Crystal & Space group & Case & Method & Remark & Result \\
\hline
amorphous In-Ga-Zn oxide (In:Ga:Zn = 1:1:4) & - & O atom (bonded to 4 Zn; 3.45 Å from the defect) at an O vacancy (charge 0; the missing O was bonded to 1 Ga and 2 Zn; nearest metals Ga at 1.5 Å, Zn at 1.7 Å, Zn at 2.2 Å, Zn at 3.1 Å and Zn at 3.2 Å) & r2SCAN & not checked against measurements; a learned potential made the glass; with the core hole its sign may differ & initial-state O 1s binding-energy shift (relative to its element's mean in the defect-free film) -0.02 eV; initial-state O 1s binding-energy shift (relative to the same atom without the defect) -0.10 eV \\
metathesis reaction Mo(CH2CHCH2)4 + BH3 → MoH(CH2CHCH2)3 + BH2CH2CHCH2 in the gas phase & - & - & ωB97X-D3(BJ) & - & transition-state entropy at 298 K and 1 bar (relative to the separated reactants, singlet path, step 1 of 2) -141.8 J/(mol K); zero-point contribution to the transition-state enthalpy (relative to the separated reactants, singlet path, step 1 of 2) 9.4 kJ/mol \\
initially bare Rh(111), after adsorbing 1.3 F per nm² & - & reaction F(g) → F(surface), 0.75 nm² cell & RPBE//r2SCAN+rVV10 & r2SCAN+rVV10 missed its lab check; its electronic state is in doubt; r2SCAN+rVV10's magnetism here may be an artefact & mean reaction energy (from zero up to this coverage) -3.18 eV \\
hexafluorobutadiene adsorbed on bare hexagonal La2O3(0001) & - & coverage 0.83 per nm², reacted: split into 3 × F (on La) and C4F3 (on La and O), 3 C-F bonds opened & ωB97M-V//r2SCAN+rVV10 & not checked against measurements; other products may be lower & reactive adsorption energy from the gas (negative if exothermic) -5.38 eV \\
amorphous In-Ga oxide (In:Ga = 1:5) & - & Ga atom (bonded to 5 O at 1.86 to 2.13 Å), defect-free, quenched sample 7 & r2SCAN with semicore states & such values missed their lab check; a learned potential made the glass; the sign means little, as η is near 1 & quadrupole coupling C_Q of ⁷¹Ga -15.1 MHz \\
elementary step AlHI2* + * → AlI2* + H* on NiAl(100) with Al termination & - & - & optB88-vdW//rev-vdW-DF2 & this method puts whole depositions too far uphill; an adsorbate has partly split & reaction energy (each species adsorbed separately) -0.11 eV \\
alpha-alumina & R-3c & Zr–Cl defect pair (ZrAl–ClO), charge 0, spin 1, about C1 symmetry, nucleus: O with 3 Al at 1.78 to 1.92 Å and 1 Zr at 2.11 Å, 2.11 Å from the atom with the most spin & PBEsol on HSE06 geometries & the ground state is unsure; the sign means little, as η is near 1 & quadrupole coupling eQVzz/h of ¹⁷O 2.03 MHz \\
orthorhombic Cu3Al & Pmmn & free-standing 0.74 nm diameter [001] nanowire, a shorter than b, 16 atoms per repeat, as Al4Cu12 & RPBE on rescaled r2SCAN geometries & - & density of states at the Fermi level 0.401 states/(eV atom) \\
decomposition of SiH4* to SiH3* + H* over silicon-terminated NbSi2(10-12) with preadsorbed chlorine (9.1 atoms/nm²) & - & slab area 1.53 × 10⁻¹⁴ cm² per cell & r2SCAN+rVV10//rev-vdW-DF2 & the same calculation in rev-vdW-DF2 missed its lab check on clean surfaces' barriers; the layer has a lower arrangement that the search missed; the surface itself rearranges; the layer rearranges into a higher form than its reference, and a lower one may exist; the search may have missed a lower arrangement of the layer; may include a further rebuilding of the surface; the barrier may be far too high, as the top wasn't joined to the reactant; any barrier to entering the layer is left out; no saddle, as the path falls straight to the products & energy of the proposed path's top relative to the gas-phase reactant 0.29 eV \\
wurtzite gallium nitride & P63mc & Cd–B defect pair (CdGa–BGa), charge 0, spin 1/2, about C1 symmetry, nucleus: Ga with 4 N at 1.94 to 2.00 Å, 3.28 Å from the atom with the most spin & r2SCAN on HSE06 geometries & the isotropic part lacks core polarization; in a test radical the isotropic part was over 25% off the all-electron value & isotropic ⁶⁹Ga hyperfine coupling a -16.3 MHz; axial ⁶⁹Ga hyperfine coupling b (A∥ = a + 2b) 0.49 MHz \\
initially bare tetragonal SrTiO3(001), TiO2-ended, after replacing 7.4 O per nm² by 2 F each & - & removal of one surface atom as SrF2(g), 1.21 nm² cell & RPBE//r2SCAN+rVV10 & not checked against measurements; a rebuilt layer, which a real surface needn't reach; an upper bound; the slab may be too thin & removal energy (at the easiest site found, with any ligands taken from the surface) 3.05 eV \\
Si-terminated TaSi2(10-12) with P at the transition state for inward diffusion & - & between the most favorable site in the first 2.15 Å below the surface and the most favorable one 2.15–4.3 Å down, 1.0 P atoms/nm² & rev-vdW-DF2 & the saddle leads to a state with a displaced host atom & height of P above the clean surface's top atoms -3.81 Å; distance from P to the nearest Si 2.16 Å; distance from P to the nearest Ta 2.28 Å; Bader charge of P -1.38 e \\
H-decorated Au_Si near the interface of a HfO2/SiO2 stack on Si0.75Ge0.25(001) strained to the Si lattice & - & 3.0 Å from interface 1 into the Si0.75Ge0.25, whose upper (001) face abuts SiO2 & HISS & one site in one model; not checked against measurements & binding energy (positive if bound) relative to a free H atom (Fermi level at the CBM of Si0.75Ge0.25) 2.02 eV \\
interstitial Mo in amorphous TeO2 & - & charge state +6, averaged over the lowest-energy site in each cell & r2SCAN & this method missed its lab check; a learned potential made the glass & distance from Mo to its nearest atom 1.74 Å \\
Te-doped Si3Ge (P-4m2, 1.04% of Si sites substituted, 3.8×10²⁰ cm⁻³) & - & chemically ordered alloy, supercell of neutral dopants, mm2 dopant site with 2 Si and 2 Ge nearest neighbors, lattice constants from undoped r2SCAN & r2SCAN & the same calculation in HSE06 missed its lab check; another form is close in energy, and other methods may prefer it & change from spin-orbit coupling in the optical effective mass (undoped host with as many electrons in rigid bands) 0.0 % \\
periclase (magnesium oxide) & - & Fe substitutional on Mg (FeMg), spin magnetic moments of 5 and 4 μB in charge states +1 and 0, respectively & r2SCAN & such values missed their lab check & relaxation energy (charge +1, from the geometry of charge 0) 1.12 eV; Huang Rhys factor (charge +1, from the geometry of charge 0) 14; effective phonon energy (charge +1, along the +1/0 configuration coordinate) 73 meV; relaxation energy (charge 0, from the geometry of charge +1) 1.15 eV; Huang Rhys factor (charge 0, from the geometry of charge +1) 15; effective phonon energy (charge 0, along the +1/0 configuration coordinate) 73 meV \\